At the DD-PBE0 + transition-state theory with r²SCAN prefactors level, H at an interstitial site in amorphous In-W oxide (In:W = 14:1 at. ratio) (156-atom supercell, sample 3) (remark: a learned potential made the glass; the activation energy is too high, to judge by measurements on In-Ga-Zn oxides) shows a log D (base 10, D in cm²/s) for the +1 charge state at 100 °C of -19.0, a log D (base 10, D in cm²/s) for the +1 charge state at 200 °C of -15.4, a log D (base 10, D in cm²/s) for the +1 charge state at 300 °C of -13.1 and a log D (base 10, D in cm²/s) for the +1 charge state at 400 °C of -11.4. At the r²SCAN + transition-state theory level, an O vacancy in amorphous In-Ga-Zn oxide (In:Ga:Zn = 1:1:4) (156-atom sample no. 4) (remark: a learned potential made the glass; not checked against measurements; corrected for the glass's own relaxation) shows a log D (base 10, D in cm²/s) for the +2 charge state at 100 °C of -21.0, a log D (base 10, D in cm²/s) for the +2 charge state at 200 °C of -16.9, a log D (base 10, D in cm²/s) for the +2 charge state at 300 °C of -14.1 and a log D (base 10, D in cm²/s) for the +2 charge state at 400 °C of -12.1. At the HISS + transition-state theory with r²SCAN prefactors level, an O vacancy in amorphous In-Zn oxide (In:Zn = 1:1) (162-atom sample no. 7) (remark: a learned potential made the glass; not checked against measurements; corrected for the glass's own relaxation) shows a log D (base 10, D in cm²/s) for the +2 charge state at 100 °C of -22.8 and a log D (base 10, D in cm²/s) for the +2 charge state at 200 °C of -18.3. At the r²SCAN + transition-state theory level, interstitial H in amorphous In-Ga-Zn oxide (In:Ga:Zn = 1:1:2) (162-atom sample no. 8) (remark: a learned potential made the glass; the activation energy is too high, to judge by measurements) shows a log10 of the defect diffusion coefficient in cm²/s at 100 °C, with the Fermi level at the CBM and trapping at charge -1 of -15.7, a log10 of the defect diffusion coefficient in cm²/s at 200 °C, with the Fermi level at the CBM and trapping at charge -1 of -12.7 and a log10 of the defect diffusion coefficient in cm²/s at 300 °C, with the Fermi level at the CBM and trapping at charge -1 of -10.8. At the DD-PBE0 + transition-state theory with r²SCAN prefactors level, an O vacancy in amorphous In-Ga oxide (In:Ga = 3:1) (180-atom sample no. 5) (remark: a learned potential made the glass; not checked against measurements; corrected for the glass's own relaxation) shows a log D (base 10, D in cm²/s) for the +2 charge state at 100 °C of -21.2 and a log D (base 10, D in cm²/s) for the +2 charge state at 200 °C of -17.0. According to HSE06 (relaxed in HSE06) + transition-state theory with r²SCAN prefactors, H at an interstitial site in amorphous In-Sn oxide (In:Sn = 9:1 at. ratio) (sample mean) (remark: a learned potential made the glass; the activation energy is too high, to judge by measurements on In-Ga-Zn oxides) has a log D (base 10, D in cm²/s) for the +1 charge state at 100 °C of -17.3, a log D (base 10, D in cm²/s) for the +1 charge state at 200 °C of -13.9, a log D (base 10, D in cm²/s) for the +1 charge state at 300 °C of -11.7 and a log D (base 10, D in cm²/s) for the +1 charge state at 400 °C of -10.2. At the r²SCAN + transition-state theory level, vacant O site in amorphous Ga–Zn oxide (Ga:Zn = 1:5) (150-atom supercell, sample 6) (remark: a learned potential made the glass; not checked against measurements; corrected for the glass's own relaxation) shows a log D (base 10, D in cm²/s) for the +2 charge state at 100 °C of -20.7, a log D (base 10, D in cm²/s) for the +2 charge state at 200 °C of -16.1, a log D (base 10, D in cm²/s) for the +2 charge state at 300 °C of -13.1 and a log D (base 10, D in cm²/s) for the +2 charge state at 400 °C of -11.2. According to HSE06 + transition-state theory with r²SCAN prefactors, interstitial H in amorphous InGaZnO4 (cooled at 3 K/ps) (168-atom sample no. 2) (remark: a learned potential made the glass; the activation energy is too high, to judge by measurements) has a log D (base 10, D in cm²/s) for the +1 charge state at 100 °C of -18.2 and a log D (base 10, D in cm²/s) for the +1 charge state at 200 °C of -14.7. At the DD-PBE0 + transition-state theory with r²SCAN prefactors level, H interstitial in amorphous In-Ga-Zn-O (In:Ga:Zn = 3:1:1) (168-atom supercell, sample 2) (remark: a learned potential made the glass; the activation energy is too high, to judge by measurements) shows a log D (base 10, D in cm²/s) for the +1 charge state at 100 °C of -18.2, a log D (base 10, D in cm²/s) for the +1 charge state at 200 °C of -14.5 and a log D (base 10, D in cm²/s) for the +1 charge state at 300 °C of -12.1. According to HSE06 + transition-state theory with r²SCAN prefactors, H interstitial in amorphous In-Ga-Zn-O (In:Ga:Zn = 3:1:2) (sample mean) (remark: a learned potential made the glass; the activation energy is too high, to judge by measurements) has a log D (base 10, D in cm²/s) for the +1 charge state at 100 °C of -17.6. At the HSE06 (relaxed in HSE06) + transition-state theory with r²SCAN prefactors level, vacant O site in amorphous In–Ga–Zn oxide (In:Ga:Zn = 1:3:2) (168-atom supercell, sample 3) (remark: a learned potential made the glass; not checked against measurements) shows a log D (base 10, D in cm²/s) for the +2 charge state at 100 °C of -18.8, a log D (base 10, D in cm²/s) for the +2 charge state at 200 °C of -15.1, a log D (base 10, D in cm²/s) for the +2 charge state at 300 °C of -12.8 and a log D (base 10, D in cm²/s) for the +2 charge state at 400 °C of -11.2.